When ThUAl4 (F-43m) is calculated with DFT-PBE, the V/N is 20.5 A^3/atom. We ran VASP (PBE, initial state) on the sulfur-bridged dimer F-Si(O)-S-Si-CCH strained by +1% and found that its right-atom Si 2p core level shift is 0.48 eV. When SnSe:Na (N_Na = 10^18.65 cm⁻³, T_growth = 430 °C, anion share = 1) is calculated with HSE (33% exact exchange), the acceptor transition level relative to the VBM is 0.00300 eV. We ran DFT-r2SCAN on SrAl₂S₄ (strontium thioaluminate) (Cccm, orthorhombic) and found that its calculated density is 2.70 g/cm³, its E_hull (compound itself excluded from the hull) is 9 meV atom⁻¹ and its crystal binding energy relative to isolated atoms is 4.66 eV/atom. When CsPt2 (P6/mmm) is calculated with DFT-PBEsol, the formation energy is 0.24 eV/atom. When calcium ferrite-type CaAl₂O₄ (Pnma, orthorhombic) is calculated with DFT-r2SCAN, the ε_elec from r2SCAN is 3.34. When Pb2Al2O5 (Ima2) is calculated with DFT-HSE06, the calculated minimum direct band gap is 1.66 eV. We ran our DFT code (PBEsol) on HfO2: polar orthorhombic HfO2 with 1 N added and 3 O removed, in charge state −1, structure 3f42eb and found that its E_rel (start = 0) is 0.10 eV. We ran DFT-r2SCAN on NpPo₂ (P4/nmm, tetragonal) and found that its maximum local moment m_max is 3.96 μB and its absolute DOS spin polarization at EF is 29 %. When Ni₆Sn₆Ta₅ (Cm, monoclinic) is calculated with DFT-r2SCAN, the V/N is 18.3 A^3/atom. We ran r2SCAN+rVV10 on K₂S₃Ti (C2/c, monoclinic) and found that its magnetization M is 0.00 μB/atom. We ran r2SCAN+rVV10 on Ag2BeBr4 (Fd-3m) and found that its magnetization M is 0.00 μB/atom.